Simulation summary

Within TASK, interstitial H near the interface of amorphous Y2O3 on amorphous SiO2 (3.7 Å into the amorphous Y2O3 from interface 1, bonded to 1 O at charge +1, bonded to 3 Y at charge -1) (remark: one site in one model; a metastable level in HSE06; includes a wider rearrangement of the stack; the H stays a proton, with its electrons on the stack's own atoms; its depth differs with its charge; the same calculation in HSE06 missed its lab check) is found to have a Fermi level above the amorphous Y2O3 VBM at which charge states +1 and 0 have equal formation energy of 3.98 eV and a Fermi level above the amorphous Y2O3 VBM at which charge states 0 and -1 have equal formation energy of 0.77 eV.